DFT results

Task: estimate the PBEsol result for the band of the twist of NH2 bonded to two Si (mixed with the Mo-N stretch of N bonded to Mo and Si; Si-N stretch of N bonded to Mo and Si; the lower in wavenumber of 2 such; one mode per cell) at the reacting site after the step N-MoF5* + N2H4 → N-MoF4(NHNH2)* + HF (earlier: MoF6 binds at N-H and loses F as HF; one surface proton had also moved) on β-Si₃N₄(0001) with NH₂ and NH coverages of 6.0 and 6.0 nm⁻² (in-plane cell area of 1.5 nm²) (remark: not checked against measurements; the product may have lower forms).
Answer: I_IR per cell (E ⊥ surface) 180 km/mol

Task: estimate the rev-vdW-DF2 result for the band of the bend of OH bonded to two Al and Mo (2 modes per cell) at the reacting site after the step O-H* + O-MoF5* → (O)2MoF4* + HF (earlier: MoF6 binds at O-H and loses F as HF) on hydroxylated α-Al2O3(0001), with 15.3 bridging OH per nm² (1.4 nm² cell) (remark: not checked against measurements; the product may have lower forms; less sure, as it couples to atoms that were held).
Answer: I_IR per cell (E ⊥ surface) 5.7 km/mol

Q: What does r2SCAN+rVV10 give for the band of the umbrella of CH3 bonded to Si (2 modes per cell) at the reacting site after the step O-H* + SiMe3Cl → O-SiMe2Cl* + CH4 on (101)-oriented alpha-cristobalite SiO₂ with 4.9 Q3 Si-OH surface sites per nm² (in-plane cell area of 1.6 nm²) (remark: not checked against measurements; the product may have lower forms)?
A: The I_IR per cell (E ⊥ surface) is 11 km/mol.

Task: estimate the PBEsol result for the band of the rock of SiH3 bonded to Si (mixed with the motion of the slab's own bonds; 2 modes per cell) at the reacting site after the step SiH4(g) → SiH3* + H* (at two bonded surface atoms (bare Si and bare Si)) on H-terminated Si(110) (apart from the reaction site) (in-plane cell area of 1.3 nm²) (remark: not checked against measurements; the product may have lower forms; rough, from few k-points).
Answer: I_IR per cell (in-plane, x + y) 2.8 km/mol

Q: What does PBEsol give for the band of the wag of NH2 bonded to Al (mixed with the torsion of NH2 bonded to Al; motion of the slab's own bonds; the 3rd highest in wavenumber of 3 such; 6 modes per cell) on AlN(0001) slab with its topmost Al atoms present as 75% Al–NH₂ and 25% Al–NH₃ (in-plane cell area of 1.0 nm²) (remark: not checked against measurements; the slab has an unscreened polarization field)?
A: The I_IR per cell (E ⊥ surface) is 3.0 km/mol.